Computed values

GaZrSe [P4/nmm, No. 129], plane: (0 0 1), along: 1 0 0 | r2SCAN+rVV10 | ideal shear strength: 9.7 GPa | shear strain at the peak stress: 16 %